{"formula": "bare Co(0001)", "case": "ordered monolayer of the sulfonic acid C8H18O3S (R-SO3H → RSO3* + ½ H2, R = octyl), 3.81 molecules per nm², 1 per cell", "xc": "optB88-vdW on rev-vdW-DF2 geometries", "remark": "not checked against measurements; uncertain by about 0.2 μB", "ΔM_spin of the FM slab upon adsorption [μB per molecule]": 0.0}